First-principles data

formula  case  method  remark  core-level F 1s binding-energy shift (relative to F bonded to Hf in gaseous HfF4) [eV]
hydroxyl-terminated α-Al2O3(0001) at a bridging OH coverage of 15.3 nm⁻²  F atom (bonded to Hf) of intact adsorbed HfF4, at a coverage of 0.73/nm²  PBEsol ΔSCF on r2SCAN+rVV10 geometries  not checked against measurements  -5.04